With HSE, we obtain for an O vacancy near the interface of ZrO2/SiO2 on the (001) surface of Si (0.4 Å deep in a-SiO2 beyond interface no. 3 (second interface of SiO2 with ZrO2), 1 Si and 2 Zr around the site) (remark: one site in one model; one charge is only metastable; not converged with the cell's size; this method missed its lab check) a trap energy ET − EV for the +1/0 transition, referenced to the Si valence band of -0.95 eV, an energy from the +1/0 defect level up to the conduction band minimum of silicon of 2.08 eV, an E(+1/0) − EV, with EV of amorphous ZrO2 of 2.35 eV, a (+1/0) charge transition level below the CBM of amorphous ZrO2 of 2.72 eV, an E(+1/0) − EV, with EV of amorphous SiO2 of 2.89 eV and a (+1/0) charge transition level below the CBM of amorphous SiO2 of 4.58 eV.